Simulation summary

## the gas-phase reaction CoCp2 + SiF(OSiH3)3 → CoCpF + Si(OSiH3)3(cyclo[CHCHCHCHCH]), second reactant: a molecular model of a fluoride; surface modeled: silica
ωB97X-D3(BJ) results
distance between the newly bonded Co and F atoms in the first product: 1.79 angstrom
Mayer bond order (MBO) of the newly formed Co–F bond in the first product: 0.82
Hirshfeld stockholder charge on the first product's cobalt atom: 0.40 e
Si-C distance (new bond, second product): 1.87 angstrom
MBO(Si–C) for the new bond in the second product: 0.98
reaction-site Si charge in product 2 (Hirshfeld partitioning): 0.56 e

## amorphous In-Ga-Zn oxide (In:Ga:Zn = 5:1:6), O atom (bonded to 1 In and 2 Zn; 2.83 Å from the defect) at an O vacancy holding one H (charge -1; as H on metal; the missing O was bonded to 3 In and 1 Ga; nearest metals In at 2.2 Å, In at 2.6 Å, Ga at 2.7 Å, In at 2.8 Å and In at 3.3 Å)
r2SCAN results
remark: such values missed their lab check; a learned potential made the glass; it may ionize in a larger cell; metals trap two of the electrons, and in HSE06 such forms are almost never as stable as charge +1
¹⁷O quadrupole coupling constant (C_Q): 4.10 MHz
asymmetry parameter of the nuclear quadrupole interaction: 0.68

## interstitial B at the coincidence interface of tetragonal MoSi2(110) with N-terminated wurtzite AlN(000-1), one impurity atom per 0.71 nm², near-coincidence match of 4:9 surface cells, in-plane rotation 0.1°, misfit accommodated by straining AlN -2.8% and -3.1%
r2SCAN results
remark: not checked against measurements; an idealized interface, with no sites tried inside the AlN; the fracture surfaces are metastable; the conductor would break within itself first; includes a transfer of charge that parted faces wouldn't have
E_seg,FS (interstitial site in bulk MoSi₂, solute on the AlN fracture surface, negative if favourable): -6.24 eV

## α-cristobalite SiO2(101) with 4.9 single silanols per nm², loss peak (mostly the O-H stretch of weakly hydrogen-bonded OH bonded to Si; the higher in wavenumber of 2 such) in the infrared difference spectrum (after less before, reacting groups only, field normal to the surface, 20 cm-1 line width) of the step O-HfCl3* + glycol → O-HfCl2(OCH2CH2OH)* + HCl (earlier: HfCl4 binds at O-H and loses Cl as HCl), 1.6 nm² cell
r²SCAN+rVV10 results
remark: such values missed their lab check in r2SCAN+rVV10; the product may have lower forms
harmonic frequency ω: 3779 cm-1

## bare Cu₂O(111) slab, recoil ejection of O from the surface, PKA: O with 4 O–Cu bonds to the surface, depth from topmost atom: 1.14 Å, direction: outward normal, cell: 1.24 nm², temperature: 0 K
r²SCAN molecular dynamics results
remark: not checked against measurements
recoil energy threshold: 7.26 eV
recoil threshold energy normalised by the frozen-atom removal energy: 1.08

## orthorhombic Sb₂Se₃ (Pnma), Hf on the Sb site (Hf_Sb), 4c site, 5-fold coordinated by selenium, average site–Se distance 2.84 Å
DD-RSH-CAM results
remark: this method missed its lab check
highest stable charge state: 1 e
lowest stable charge state: -1 e

## zinc-blende GaAs, O on the As site (O_As), total magnetization (μB): 1 for q = 0, 0 for q = -1
r2SCAN results
remark: one charge is never the lowest (negative U)
configuration-coordinate difference ΔQ between the q = 0 and q = -1 equilibrium geometries: 10.64 amu^½ Å
largest atomic displacement between the 0 and -1 charge states: 1.01 angstrom

## amorphous In-Ga-Zn oxide (In:Ga:Zn = 10:1:1), O atom (bonded to 4 In; 3.78 Å from the defect) at interstitial H (charge -1; as a hydroxyl; nearest metals In at 2.6 Å, In at 2.6 Å, In at 2.8 Å, In at 2.9 Å and Zn at 2.9 Å)
r2SCAN results
remark: not checked against measurements; a learned potential made the glass; metals trap two of the electrons, and in HSE06 such forms are almost never as stable as charge +1; includes a lasting rearrangement of the glass; without the cell's charged background, about 0.2 eV higher per unit of positive charge; with the core hole its sign may differ
initial-state O 1s core-level binding energy shift relative to the O average in the defect-free film: 0.11 eV
initial-state chemical shift of the O 1s XPS binding energy from the same atom's defect-free value: 0.06 eV

## layered Y-doped Pca2₁ HfO₂, Y on 12.5% of cation sites filling adjacent cation planes ⊥ b in turn, with compensating vacancies on 3.12% of O sites, fully relaxed Hf₂₈Y₄O₆₂ supercell, single-domain, x_1 along the long axis and x_3 along P, with P referenced to fluorite
LDA results
remark: not checked against measurements
elastic modulus C11: 383 GPa
elastic modulus C22: 393 GPa
elastic modulus C33: 389 GPa
elastic modulus C23: 134 GPa
elastic modulus C13: 125 GPa
elastic modulus C12: 154 GPa

## amorphous In-Ga-O with In:Ga = 1:1, Ga atom (bonded to 4 O; 2.51 Å from the defect) at an O vacancy (charge +2; the missing O was bonded to 3 In and 1 Ga; nearest metals In at 2.4 Å, In at 2.4 Å, Ga at 2.5 Å, In at 2.6 Å and Ga at 3.1 Å)
r2SCAN results
remark: such values missed their lab check; a learned potential made the glass; includes a lasting rearrangement of the glass
⁷¹Ga quadrupole coupling constant (C_Q): -13.4 MHz
asymmetry parameter of the nuclear quadrupole interaction: 0.65

## rearranged amorphous InGaZnO₄ with OH, then modified by replacing OH with Cl (6.9 per nm²), recoil ejection of ZnCl from the surface, outward-normal kick to the whole ZnCl group incl. shared ligands, 3 Zn-O, 1 Zn-Cl and 2 Cl-Zn bonds to the surface, Zn 1.70 Å below the highest atom, 1.16 nm² cell, 0 K
r2SCAN results
remark: a learned potential made the glass
mean zinc-oxygen bond length to the surface before the kick: 1.97 angstrom
bond length d_Zn–Cl to the substrate before the impulse: 2.57 angstrom
mean chlorine-zinc bond length to the surface before the kick: 2.37 angstrom
Zn-Cl interatomic distance within the group, before the kick: 2.53 angstrom
net Bader charge on the group before the kick: 0.72 e
initial Bader charge of the Zn recoil atom: 1.30 e

## a shorted capacitor of wurtzite ZnO (0001) between Ti-ended TiC(111) electrodes, 8 cation planes thick, rock-salt TiC strained to fit the film, single domain
PBEsol with a finer k-mesh on r²SCAN+rVV10 geometries results
remark: the same calculation in HSE06 missed its lab check; the electrode is strained by up to 5.7%; an interface reacted; sensitive to the k-mesh; a band edge is near the Fermi level in r2SCAN+rVV10, so carriers may spill into the film
Schottky barrier for electrons ΦBn (P away from the contact): -1.47 eV
n-type SBH (polarization into the interface): -0.05 eV
Schottky barrier for holes ΦBp (P away from the contact): 2.17 eV
EF − EV at the interface that the polarisation points towards: 0.75 eV

## near-interface V_O at Si(001)/SiO₂, interface model 3, z = 1.8 Å into amorphous SiO₂, with z = 0 at interface 1
HSE06 results
remark: one site in one model; shallow levels aren't counted
thermodynamically stable charge state across the entire band gap of Si: 0.00 e

## a-In–Ga–Zn–O with cation ratio In:Ga:Zn = 1:4:1, O atom (bonded to 1 In and 2 Ga; 3.86 Å from the defect) at interstitial H (charge +1; as a hydroxyl; nearest metals Ga at 2.4 Å, Ga at 2.4 Å, Ga at 2.7 Å, In at 3.1 Å and Ga at 3.1 Å)
r2SCAN results
remark: such values missed their lab check; a learned potential made the glass
¹⁷O quadrupole coupling constant (C_Q): 4.94 MHz
asymmetry parameter of the nuclear quadrupole interaction: 0.48

## CH₃C(ads) → CH₃(ads) + C(ads) on mixed-terminated (Co/Si) CoSi₂(110)
optB88-vdW//rev-vdW-DF2 results
remark: not checked against measurements
energy change of the surface reaction, each species adsorbed on its own: 0.72 eV

## Sr-Si co-doped wurtzite GaN with 8.33% Sr and 8.33% Si on the cation sites, σ = 0, Ga₄₀Sr₄Si₄N₄₈ SQS (one configuration), lowest path found for P reversal of 48 f.u., no constraint on the path
r²SCAN+rVV10 results
remark: not checked against measurements
switching barrier Eb: 92.1 meV per formula unit